Calculated properties

Formula & Case & Functional & Remark & Result \\
\hline
Y:ZrO$_{2}$ in the antipolar Pbca phase, 12.5 cation% Y, with compensating V_O on 3.12% of O sites & clamped to the polar phase's (001) plane at +2% biaxial strain, in its own lowest orientation, one quasi-random Zr28Y4O62 cell & r2SCAN meta-GGA & not checked against measurements; a more distorted form of the stress-free polar phase is lower & total energy relative to the ferroelectric orthorhombic (Pca2_1) film -25.3 meV per formula unit \\
amorphous SiO2 with 4.1 OH per nm² & band of the umbrella of CH3 bonded to Si (2 modes per cell) at the reacting site after the step O-H* + SiMe3(OMe) → O-SiMe2(OMe)* + CH4, 1.5 nm² cell & GGA-PBEsol & not checked against measurements; one small patch, and a learned potential made the glass; the product may have lower forms & infrared intensity I$_{⊥}$ (per cell, field perpendicular to the surface plane) 38 km/mol \\
amorphous mixed oxide of indium, gallium and zinc in the atomic proportions 2:1:3 & Ga atom (bonded to 4 O; 2.33 Å from the defect) at an O vacancy holding two H (charge +2; as one H on metal and a hydroxyl; the missing O was bonded to 1 Ga and 3 Zn; nearest metals Zn at 1.9 Å, Zn at 2.0 Å, Zn at 2.3 Å, Ga at 3.1 Å and Zn at 3.4 Å) & r2SCAN meta-GGA & not checked against measurements; a learned potential made the glass; without the cell's charged background, about 0.2 eV higher per unit of positive charge; with the core hole its sign may differ & Ga 1s binding energy shift in the initial-state approximation, relative to the Ga mean in the pristine film 0.06 eV; change in the atom's initial-state Ga 1s binding energy on introducing the defect 0.26 eV \\
gaseous RuI2 & name: ruthenium diiodide & G0W0@ωB97X-D3(BJ)//ωB97X-D3(BJ) & not checked against measurements & BE of occupied level 1 (levels counted from the highest, degeneracies grouped) 9.4 eV; BE of occupied level 2 (levels counted from the highest, degeneracies grouped) 9.6 eV; BE of occupied level 3 (levels counted from the highest, degeneracies grouped) 9.7 eV; BE of occupied level 4 (levels counted from the highest, degeneracies grouped) 10.0 eV; BE of occupied level 5 (levels counted from the highest, degeneracies grouped) 10.3 eV; BE of occupied level 6 (levels counted from the highest, degeneracies grouped) 10.3 eV \\
bare W(110) surface & Hf atom (bonded to 4 N) of intact adsorbed Hf(NEtMe)4, coverage 0.67 per nm² & r²SCAN ΔSCF on r²SCAN+rVV10 geometries & not checked against measurements; less sure for a transition metal in a compound & core-level Hf 4f7/2 binding-energy shift (relative to Hf bonded to 4 N in gaseous Hf(NEtMe)4, after adding the adsorbate-free surface's work function) -0.05 eV; initial-state part of the Hf 4f7/2 shift (relative to Hf bonded to 4 N in gaseous Hf(NEtMe)4, after adding the adsorbate-free surface's work function) 2.31 eV; final-state (screening) part of the Hf 4f7/2 shift (relative to Hf bonded to 4 N in gaseous Hf(NEtMe)4, after adding the adsorbate-free surface's work function) -2.36 eV \\
amorphous mixed oxide of indium, gallium and zinc in the atomic proportions 1:2:1 & Ga atom (bonded to 4 O at 1.81 to 1.87 Å) (the higher in coupling of 2 such), defect-free, quenched sample 6 & r²SCAN with semicore states & such values missed their lab check; a learned potential made the glass & gallium-71 quadrupolar coupling C_Q 17.3 MHz \\
reaction Al(EtCp)(CH3)2* → Al(CH3)2* + (EtCp)* on Al/Ru-terminated RuAl(110) & - & harmonic transition-state theory on optB88-vdW//rev-vdW-DF2 & the same calculation in rev-vdW-DF2 missed its lab check on barriers; further bonds break past the saddle & base-10 logarithm of the per-site reverse rate constant in s⁻¹ at 300 °C and unit coverages 8.9; log10 of the reaction probability per gas-surface collision at 300 °C 0.0 \\
a Ga vacancy near the interface of Al2SiO5 on GaN(0001) & 3.5 Å into the GaN from interface 1, the Ga face, (0001), of GaN against Al2SiO5 & TASK & one site in one model; shallow levels aren't counted; the defect moves or rebonds away from this site; includes a wider rearrangement of the stack & equilibrium charge state with E$_{F}$ = E$_{VBM}$ of GaN 4 e; equilibrium charge state with E$_{F}$ at the conduction band edge of GaN -3 e \\
a-In$_{2}$O$_{3}$ & O atom (bonded to 4 In; 3.28 Å from the defect) at an O vacancy (charge 0; the missing O was bonded to 3 In; nearest metals In at 1.8 Å, In at 2.0 Å, In at 2.6 Å, In at 3.5 Å and In at 3.8 Å) & LAK on r²SCAN geometries & such values missed their lab check; a learned potential made the glass; the structure isn't a minimum in HSE06 & C_Q(¹⁷O) -2.40 MHz \\
GaAs & Sb-for-Ga substitution, in its lowest form at each charge & r2SCAN meta-GGA & - & principal value of the isotropic elastic dipole tensor, P, for q = +1 and E$_{F}$ = E$_{VBM}$ (positive = expansive) 8.5 eV \\
alpha-Al$_{2}$O$_{3}$ & Cl–O complex (Cl$_{O}$–O$_{i}$), charge 0, spin 1/2, about C1 symmetry, nucleus: Al with 7 O at 1.86 to 2.17 Å, 1.86 Å from the atom with the most spin & PBEsol on HSE06 geometries & this charge is never the stable one & ²⁷Al C$_{Q}$ 1.30 MHz; Voronoi spin population of the atom -0.004 electrons \\
Al$_{2}$O$_{3}$/In$_{0.5}$Ga$_{0.5}$As(110) interface with a nearby indium vacancy & 7.0 Å into the In0.5Ga0.5As from interface 2, the lower (110) face of In0.5Ga0.5As against Al2O3, at a site bonded to 4 As & HSE06 hybrid DFT & one site in one model; one charge is only metastable; the defect moves or rebonds away from this site; this method missed its lab check; includes rebonding & optical (vertical) defect level for charge +2 → +1, referenced to the valence band edge of In$_{0.5}$Ga$_{0.5}$As 0.67 eV; E$_{relax}$ after vertical transition (+2 → +1) 0.92 eV; mass-weighted displacement ΔQ between charge states +2 and +1 32.2 amu^½ Å \\
diffusion of Cl along the Σ9 (221)[1-10] symmetric tilt grain boundary of fcc Cu & - & GGA-PBEsol & the same calculation in r2SCAN missed its lab check & Q along [1-10] (formation + migration) 0.63 eV; Q along [11-4] (formation + migration) 0.85 eV \\
amorphous mixed oxide of indium, gallium and zinc in the atomic proportions 1:3:2 & O atom (bonded to 2 Ga and 1 Zn; 2.79 Å from the defect) at an O vacancy (charge +2; the missing O was bonded to 2 Ga and 1 Zn; nearest metals Ga at 1.9 Å, Zn at 2.6 Å, Ga at 2.6 Å, Ga at 3.3 Å and Zn at 3.4 Å) & HSE06 on r²SCAN geometries & such values missed their lab check; a learned potential made the glass & C_Q(¹⁷O) 5.42 MHz \\
W on Hf's site near the interface of amorphous HfO2 on monolayer WSe2 & 1.8 Å into the amorphous HfO2 from interface 1, at a site bonded to 5 O, Fermi level at the VBM of monolayer WSe2, against bcc W and hcp Hf & r²SCAN+rVV10 & one site in one model; not checked against measurements & defect formation energy in charge state 0 5.88 eV \\
gas-phase ligand transfer Mo(N(CH$_{3}$)$_{2}$)4 + Si$_{2}$H$_{6}$ -> MoH(N(CH$_{3}$)$_{2}$)3 + CH$_{3}$N(CH$_{3}$)SiH$_{2}$SiH$_{3}$ & - & r²SCAN-D4//ωB97X-D3(BJ) & not checked against measurements & enthalpy change of the reaction at 298 K 35.0 kJ mol⁻¹ \\
2H-CdSe (P6₃mc) with In substituting for 1.39% of the Cd, 2.4×10²⁰ cm⁻³ & periodic array of neutral dopants, at the undoped r2SCAN+rVV10 lattice & r2SCAN meta-GGA & not checked against measurements & spin-orbit correction to the Fermi energy measured from the conduction band minimum of the undoped host with rigid bands at the same electron density 0.003 eV \\
amorphous mixed oxide of indium, gallium and zinc in the atomic proportions 1:4:1 & O atom (bonded to 1 In and 3 Ga; 2.94 Å from the defect) at an O vacancy holding one H (charge -1; as H on metal; the missing O was bonded to 1 In and 2 Ga; nearest metals In at 1.8 Å, Ga at 1.8 Å, Ga at 2.4 Å, Ga at 3.2 Å and Ga at 3.3 Å) & HSE06 on r²SCAN geometries & such values missed their lab check; a learned potential made the glass; metals trap two of the electrons, and in HSE06 such forms are almost never as stable as charge +1 & C_Q(¹⁷O) 3.87 MHz \\
amorphous InZnO_x (In/Zn = 5/1) & O atom (of a hydroxyl; neighbours In at 2.17 Å (which has 6 O), In at 2.25 Å (6 O), In at 2.25 Å (5 O); H at 0.987 Å; 0.99 Å from the defect) at interstitial H (charge +1; as a hydroxyl; nearest metals In at 2.6 Å, In at 2.7 Å, In at 2.7 Å, In at 2.8 Å and In at 2.8 Å), 1 eV broadening, energy scale calibrated to ZnO's measured peak & LAK with a full core hole on r²SCAN geometries & such values missed their lab check; a learned potential made the glass & O K-edge absorption threshold (taken at a cross-section of 0.25 Mb) 533.85 eV; O K-edge absorption centroid position in the 528–548 eV window 539.25 eV; energy position of peak 1 of 2 in the O K-edge X-ray absorption near-edge structure 537.2 eV; energy of the 2nd of 2 peaks in the O K-edge XANES 538.7 eV \\
regular Si-N bond near the interface of Si$_{3}$N$_{4}$-covered polar Al$_{0.25}$Ga$_{0.75}$N faces & 1.1 Å into the amorphous Si3N4 from interface 2, the N face, (000-1), of Al0.25Ga0.75N against Si3N4, total charge 0, reaction: Si-N + H2 → Si-H + H-N & r²SCAN+rVV10 & one path at one site in one model; the bonds that change differ from those named; not checked against measurements & energy of the reaction-path starting point relative to the neutral site and H$_{2}$ at infinite separation 0.01 eV; relative energy of the transition state (zero: separated neutral site and H$_{2}$ gas molecule) 2.41 eV; ΔE$_{FS}$ vs. neutral site + H$_{2}$(g) 0.25 eV \\
MoH2Cp2 adsorbed on Mo(110) & - & rev-vdW-DF2 & this method missed its lab check on binding energies; an adsorbate's ring lies on the surface, and has nearly left its metal; some starts fell apart, so it may be short-lived & harmonic free energy of adsorption at 10 Pa and 200 °C -3.41 eV; harmonic free energy of adsorption at 10 Pa and 300 °C -3.13 eV; harmonic free energy of adsorption at 10 Pa and 400 °C -2.85 eV \\
the aqueous cleavage of the In-N bond of InCl2(H2O)-NHIn(OH)2(H2O) (a cluster model of InN) by HF2⁻ & 3 further explicit waters, etchant at 1 mol/L, an alternative to the lowest path found, a path on which the metal first binds the new group & PBE0-D3(BJ)/SMD//B3LYP-D4 & this method missed its lab check; the metal has fewer neighbors than in many solids, so may react far more easily than its film; the metal may hold too few waters; ωB97M-V's barriers on metals are below measured ones; forms with a further bridge, which can be much lower, were left out & overall free-energy barrier ΔG‡ (25 °C, largest climb from the reactants or any earlier minimum) 69.0 kJ mol⁻¹ \\
amorphous GaZnO_x (Ga/Zn = 1/2) & Zn atom (bonded to 4 O; 4.00 Å from the defect) at an O vacancy holding two H (charge 0; as two H on metals; the missing O was bonded to 1 Ga and 3 Zn; nearest metals Zn at 2.0 Å, Ga at 2.2 Å, Zn at 2.3 Å, Zn at 2.3 Å and Ga at 3.3 Å) & LAK on r²SCAN geometries & such values missed their lab check; a learned potential made the glass & electric quadrupole interaction constant C_Q(⁶⁷Zn) -12.5 MHz \\
the aqueous conversion of [Mn(H3SiO4)(OH)(H2O)4] (octahedral, sextet, ligand bound by 1 O, protonated at O ×3) to [Mn(H3SiO4)(OH)(H2O)3] (trigonal bipyramidal, sextet, ligand bound by 1 O, protonated at O ×3) & balanced by liquid water; ligand, in any protonation state: silicate & r²SCAN-D4/SMD//B3LYP-D4 with no outer waters & not checked against measurements & standard Gibbs energy change at 25 °C 1.4 kJ mol⁻¹ \\
reaction Ru(C2H5)Cp(CO)2* → Ru(C2H5)(CO)2* + (Cp)* on Ru(0001) precovered with 3.1 C2H5 per nm² & 1.59 nm² cell & harmonic transition-state theory on RPBE//rev-vdW-DF2 & the barrier may be too high, as the path starts above the reactants' lowest state; the path may rise further; any barrier to entering the layer is left out; only an estimate, as no saddle converged; may be too fast, as any rise to the separated fragments isn't counted & log10 of the reactive sticking coefficient at 300 °C, neglecting site blocking by the layer -15.9 \\
Si substituting for Ti at the Σ3 (112)[1-10] symmetric tilt grain boundary in rock-salt TiN & one solute atom per 0.88 nm² & RPBE & not checked against measurements & Δ(2γ_int) per solute atom in the Rice-Wang model, solute at its most stable site on either fracture surface (negative = embrittling) -1.47 eV \\
Al/Nb(110) (single adatom) & - & GGA-PBEsol & the same calculation in r2SCAN+rVV10 missed its lab check on barriers & E$_{d}$ (hopping, easiest direction) 0.300 eV \\
wurtzite AlN with Be on 12.5% of the cation sites and Ti on 12.5% of the cation sites & stress-free, one quasi-random Al36Be6Ti6N48 cell & HSE06 on r²SCAN+rVV10 geometries & this method missed its lab check & theoretical band-gap energy (counting any defect levels) 2.9 eV \\
amorphous mixed oxide of indium, gallium and zinc in the atomic proportions 3:1:1 & O atom (neighbours Ga at 1.86 Å (which has 4 O), Ga at 1.91 Å (3 O), In at 2.07 Å (5 O); 2.64 Å from the defect) at an O vacancy with one H 2.4 Å away (charge 0; as H on metal; the missing O was bonded to 3 In and 1 Ga; the metals nearest to the vacant site are Ga at 1.6 Å, In at 2.3 Å, In at 2.5 Å, In at 3.6 Å and Ga at 3.8 Å) & LAK on r²SCAN geometries & not checked against measurements; a learned potential made the glass; it may ionize in a larger cell; this form is never the stable one in HSE06 & isotropic hyperfine interaction constant of the ¹⁷O nucleus -132 MHz; ¹⁷O hyperfine tensor eigenvalue closest to zero -122 MHz; intermediate-magnitude principal value of the ¹⁷O hyperfine tensor -122 MHz; principal ¹⁷O hyperfine coupling constant of largest magnitude -151 MHz \\
Si vacancy near the interface of coherently strained Si$_{0.5}$Ge$_{0.5}$ on a Si(001) substrate & 4.8 Å into the Si from interface 1, at a site bonded to 4 Si & HSE06 hybrid DFT & one site in one model & net spin moment, q = +2 0.00 μB; shortest Si–Si internuclear distance across the vacancy with defect charge q = +2 3.85 angstrom \\
amorphous In-Zn oxide (In:Zn = 2:1) & O atom (neighbours Zn at 2.01 Å (which has 4 O), In at 2.11 Å (5 O), In at 2.20 Å (5 O), In at 2.32 Å (4 O); 3.29 Å from the defect) at an O vacancy (charge 0; the missing O was bonded to 3 In; nearest metals In at 1.4 Å, In at 2.1 Å, In at 2.4 Å, In at 3.3 Å and In at 3.3 Å) & LAK with a full core hole on r²SCAN geometries & such values missed their lab check; a learned potential made the glass & O K-edge onset energy relative to that of the same atom in the defect-free cell -0.17 eV; centre-of-gravity shift of the O K-edge absorption spectrum with respect to the same atom in the defect-free cell 0.13 eV \\
thermal atomic layer deposition of NiAl from sequential pulses of allyl(cyclopentadienyl)nickel(II) and Al(CH$_{3}$)$_{3}$ on the Al-terminated NiAl(100) surface & doses: 10 Pa for 2 s then 100 Pa for 10 s, with 5 s purges & a mean-field microkinetic model on rev-vdW-DF2 (worse than guessing on published processes) & this model missed its lab check; growth from the precursor alone may be false; the precursor already loosens a ligand as it lands; the model has no sink for the precursor's carbon, so any that stays limits growth; saturation is unsure, as dense layers rebuild the surface; the cycles deposit an excess of the co-reactant's metal, with solid C favoured; the co-reactant alone keeps depositing its own metal & net GPC (Al, 400 °C) 3.6 atoms/nm²; net GPC (Ni, 400 °C) 0.00 atoms/nm² \\